Calculated properties

4H-SiC, O replacing C adjacent to antisite Si on the C sublattice (OC–SiC), 4H polytype, charge +1, spin 1/2, on the hexagonal site of C and the quasi-cubic site of C, about Cs symmetry, nucleus: Si with 4 C at 1.86 to 1.90 Å, 3.1 Å from the atom with the most spin, mean of 2 alike by HSE (remark: this charge is never the stable one; the isotropic part lacks core polarization) → principal ²⁹Si hyperfine value (smallest in size) -14.5 MHz, principal ²⁹Si hyperfine value (middle in size) -15.2 MHz, principal ²⁹Si hyperfine value (largest in size) -17.6 MHz
bare Ga₂O₃(010) in its β phase, ordered monolayer of the amine C18H39N (R-NH2 → RNH2*, R = octadecyl) by BEEF-vdW on rev-vdW-DF2 geometries (remark: not checked against measurements; the uncoated surface has a lower, rebuilt form; a small difference, which magnifies errors; at one density or more, includes a rearrangement of the surface) → reaction energy per added molecule (on going from 1.46 to 2.91 per nm², negative if favourable) -2.3 eV, reaction energy per added molecule (on going from 2.91 to 4.37 per nm², negative if favourable) -1.9 eV
amorphous gallium zinc oxide with an atomic Ga:Zn ratio of 5:1, Ga atom (bonded to 4 O; 2.73 Å from the defect) at an O vacancy with one H 3.9 Å away (charge +1; as H on metal; the missing O was bonded to 3 Ga; the metals nearest to the vacant site are Ga at 1.8 Å, Ga at 2.1 Å, Ga at 2.4 Å, Ga at 2.9 Å and Ga at 3.2 Å) by r²SCAN (remark: such values missed their lab check; a learned potential made the glass; the sign means little, as η is near 1) → quadrupole coupling C_Q of ⁷¹Ga 13.3 MHz, field-gradient asymmetry η 0.97
α-cristobalite SiO₂(101) with a single-silanol density of 4.9 nm⁻², band of the O-H stretch of OH bonded to Hf (the 3rd highest in wavenumber of 3 such; one mode per cell) at the reacting site before the step Hf-O-H* + SiH(NMe2)3 → Hf-O-SiH(NMe2)2* + HNMe2 (earlier: HfCl4 binds at O-H and loses Cl as HCl, then H2O replaces the grafted group's Cl with OH, releasing HCl (three times)), in-plane cell area of 1.6 nm² by rev-vdW-DF2 (remark: such values missed their lab check in r2SCAN+rVV10) → harmonic wavenumber 3683 cm-1
an O vacancy with added 2 H near the interface of Al-doped HfO2/SiO2 on Si(001), 0.5 Å into the amorphous SiO2 from interface 2, the first interface of SiO2 with HfO2 by TASK (remark: one site in one model; shallow levels aren't counted) → stable charge across the gap of Si 0.00 e
amorphous indium zinc oxide with an atomic In:Zn ratio of 1:3, Zn atom (bonded to 4 O; 3.50 Å from the defect) at an O vacancy (charge +2; the missing O was bonded to 1 In and 2 Zn; nearest metals Zn at 2.2 Å, In at 2.2 Å, Zn at 2.2 Å, Zn at 2.5 Å and Zn at 2.8 Å) by r²SCAN (remark: not checked against measurements; a learned potential made the glass; without the cell's charged background, about 0.2 eV higher per unit of positive charge; with the core hole its sign may differ) → initial-state Zn 1s binding-energy shift (relative to its element's mean in the defect-free film) 0.05 eV, initial-state Zn 1s binding-energy shift (relative to the same atom without the defect) 0.26 eV
TaN (space group P6̄m2), Bi diffusion via vacancies, replacing nitrogen, with a nitrogen-site vacancy as its partner by r²SCAN (remark: a structure wasn't relaxed in its final electronic state) → Bader charge of Bi (at the transition state) -0.79 e, magnetic moment of Bi (at the transition state) 0 μB, relaxation volume (at the transition state) 26.6 Å³, shortest Bi-Ta distance (at the transition state) 2.45 Å, shortest Bi-N distance (at the transition state) 2.95 Å
TaC (space group Fm3̄m), Rh replacing Ta (RhTa) by r²SCAN → Bader charge of Rh 0.57 e, magnetic moment of Rh 0 μB, relaxation volume -0.6 Å³, shortest Rh-C distance 2.24 Å
reaction Co(iPr-amd)2(g) → Co(s) + HiPr-amd(g) + CH3CH(CH3)NCCH2(g) + CH3CN(g) + 1/2 C2H4(g) + H2(g), HiPr-amd: N,N'-diisopropylacetamidine, iPr-amd: N,N'-diisopropylacetamidinate by ωB97M-V with measured sublimation enthalpies (remark: this method missed its lab check) → reaction enthalpy at 298 K 2.35 eV
adsorbate-free c(4×4)β GaAs(001), reaction GeH4(g) → GeH3* + H* (dissociative adsorption) at the two atoms of one dimer (bare As and bare As), central dimer of the block, 1.28 nm² surface cell by rev-vdW-DF2//r²SCAN+rVV10 (remark: not checked against measurements; other bonds change too) → reaction energy (from the separated reactants to the product) 0.60 eV
aqueous cleavage of the In-O bond of In(OH)2(H2O)-OGa(OH)2(H2O) (a cluster model of an oxide of In, Ga, Zn or Sn, such as IGZO or ITO) by H2O2 (keeping its O-O bond), explicit solvation by 3 further H2O, 1 mol dm⁻³ etchant, mechanism in which the metal first coordinates the new ligand by ωB97M-V/C-PCM//B3LYP-D4 (remark: this method missed its lab check; includes the metal's uptake of water; the metal may hold too few waters; forms with a further bridge, which can be much lower, were left out) → Gibbs energy of the reactant complex relative to the separated reactants (25 °C) -66.1 kJ/mol, Gibbs energy of the third transition state relative to the separated reactants (In-O breaks, 25 °C) -29.3 kJ/mol
the aqueous cleavage of the Si-O bond of SiF3-OTi(OH)3 (a cluster model of a silicate of Ti) by HF2⁻, 3 further explicit waters, etchant at 1 mol/L, an alternative to the lowest path found, associative path by ωB97M-V/SMD//B3LYP-D4 (remark: this method missed its lab check; the metal has fewer neighbors than in many solids, so may react far more easily than its film; the metal may hold too few waters; forms with a further bridge, which can be much lower, were left out) → Gibbs energy barrier at 25 °C (largest rise from the reactants or any minimum reached first) 65.1 kJ/mol
*SiBr₂N(CH₃)₂ → *SiBrN(CH₃)₂ + *Br on Mo₅Si₃(110) (Si-terminated) by harmonic transition-state theory on r²SCAN+rVV10//rev-vdW-DF2 (remark: the same calculation in rev-vdW-DF2 missed its lab check on barriers) → log10 of the forward rate constant in s⁻¹ (200 °C) 9.8, log10 of the forward rate constant in s⁻¹ (300 °C) 10.4, log10 of the forward rate constant in s⁻¹ (400 °C) 10.8, log10 of the backward rate constant in s⁻¹ (300 °C, per site at unit coverages) 2.1
reaction of MoI₄ with CH₃OH to form Mo(CH₃O)I₃ and HI in the gas phase by PW6B95-D3(BJ)//ωB97X-D3(BJ) (remark: the same calculation in ωB97M-V missed its lab check on activation energies) → activation enthalpy at 298 K (from separated reactants, triplet path) 31.8 kJ/mol
dissociation of adsorbed HCHO into adsorbed HCO and H on Ru(0001) with 1.3 preadsorbed ethylbenzene molecules per nm², 1.59 nm² cell, PhEt: ethylbenzene by RPBE//rev-vdW-DF2 (remark: any barrier to entering the layer is left out) → energy of the transition state relative to the gas-phase reactant -0.43 eV
amorphous mixed oxide of indium, gallium and zinc in the atomic proportions 3:2:1, O atom (bonded to 2 In and 1 Zn at 1.88 to 2.06 Å), defect-free quenched configuration #7 by HSE06 on r²SCAN geometries (remark: such values missed their lab check; a learned potential made the glass) → quadrupole coupling C_Q of ¹⁷O 4.73 MHz
slab model of the monoclinic HfO₂ (001) surface (P21/c, free-standing, 6 cation layers), 2×1 cell, bare, 2 In_Hf + 1 V_O per 53 Å² cell, dopants in the second cation layer by r²SCAN+rVV10 (remark: not checked against measurements) → mean change on doping in the bond vectors of cation layer 1 (counted from the face near the dopants) 0.18 Å, mean change on doping in the bond vectors of cation layer 2 (counted from the face near the dopants) 0.33 Å, mean change on doping in the bond vectors of cation layer 3 (counted from the face near the dopants) 0.19 Å, mean change on doping in the bond vectors of cation layer 4 (counted from the face near the dopants) 0.04 Å, mean change on doping in the bond vectors of cation layer 5 (counted from the face near the dopants) 0.02 Å, mean change on doping in the bond vectors of cation layer 6 (counted from the face near the dopants) 0.01 Å
monoclinic (P21/c) ZrO2 with N on 3.12% of the anion sites and Cl on 3.12% of the anion sites, stress-free, Zr32O60N2Cl2 cell by r²SCAN+rVV10 → monoclinic angle 98.9 degrees, volume per cation site 35.58 Å³
the reaction Al(CH3CH(CH2)CH3)F2* → AlF2* + CH3CH(CH2)CH3* on Al-terminated NiAl(100) by r²SCAN+rVV10//rev-vdW-DF2 (remark: this method puts whole depositions too far uphill) → reaction energy (each species adsorbed separately) 0.18 eV
hydroxylated α-Al2O3(0001), with 15.3 bridging OH per nm², band of the C-C stretch of CH2 bonded to C and Ru (mixed with the umbrella of CH3 bonded to C; scissor of CH2 bonded to C and Ru; the higher in wavenumber of 2 such; one mode per cell) at the reacting site after the step Ru(dmbd)(CO)3 → Ru(dmbd)(CO)2* + CO (dmbd = 2,3-dimethylbutadiene), 1.4 nm² cell by GGA-PBEsol (remark: the product may have lower forms) → mean length of the stretching bonds 1.440 Å
first transition state for breaking the Ti-O bond between Ti(OH)₃ and OTi(OH)₃ (TiO₂ cluster model) by HF₂⁻ in the presence of NH₄⁺ in water, 3 further explicit waters, etchant at 1 mol/L, its parts already together, a path on which the metal first binds the new group; at this point: Ti-F forms and H transfer by ωB97M-V/SMD//B3LYP-D4 → Ti-O Wiberg bond order (bond to the leaving group) 1.13, intrinsic atomic orbital charge on the central Ti 1.48 e, intrinsic atomic orbital charge on the leaving O -0.74 e, Ti-F Wiberg bond order (forming bond) 0.11
diffusion of the pair of substitutional Cl and a vacancy on N sites in bulk rock-salt TiN by RPBE (remark: not checked against measurements) → migration barrier 3.32 eV
thermal ALD of CuAl on Al/Cu-terminated η2-CuAl(001) (axes b < c < a) from [Cu(iPr-amd)]2, then AlCl3, then H2, doses: 10 Pa for 2 s then 100 Pa for 10 s then 100 Pa for 10 s, with 5 s purges, iPr-amd: N,N'-diisopropylacetamidinate by a mean-field microkinetic model on optB88-vdW//rev-vdW-DF2 (worse than guessing on published processes) (remark: this model missed its lab check; growth from the precursor alone may be false; the precursor already loosens a ligand as it lands; the model has no sink for the precursor's carbon, so any that stays limits growth; saturation is unsure, as dense layers rebuild the surface; self-limited growth, off the film's composition, with solid C favoured) → net Al growth per cycle (400 °C) 0.00 atoms/nm², net Cu growth per cycle (400 °C) 0.36 atoms/nm²
chlorine-passivated Si₀.₅Ge₀.₅(100)-2×1 surface (one Cl on each dimer atom), surface Cl atom (bonded to In of the adsorbate; 1.5 Å above the adsorbate-free surface's top heavy atom) beside reacted InMe3 (split into CH3ClIn (with Cl from the slab, on Si) and C2H6 (with no bond to the surface)), adsorption density 0.82 nm⁻² by r²SCAN ΔSCF on r²SCAN+rVV10 geometries (remark: its lab check passed, but had no case like this; one random arrangement of the alloy; other products may be lower) → core-level Cl 2p3/2 binding energy (from the vacuum level of the adsorbate-free surface, calibrated to one measured line) 203.24 eV